| Formula | Symmetry | Method | Volume [Å³ per atom] |
|---|---|---|---|
| TaSiC₂ | P6₃mc, no. 186 | PBE | 12.3 |